Simulation summary

| crystal | space group | system | functional | calculated band gap [eV] | expt. |
|---|---|---|---|---|---|
| chalcopyrite LiGaTe2 | - | - | GW (G0W0@PBE) | 2.6 | band gap = 2.41 eV (chalcopyrite, single crystal, 298 K) |
| orthorhombic Y7Pt2Se2 (yttrium platinum selenide) | Imm2 | (010) face, 22.6 Å film | HSE12 | 0.0 | - |
| monoclinic Ni-Al compound Ni7Al3(010) | C2/m | 3.6 Å film | DFT-r2SCAN | 0.0 | - |
| orthorhombic CaSn4Se6 (calcium tin selenide) | Cmm2 | (010) face, 8.8 Å film | DFT-HSE06 | 0.0 | - |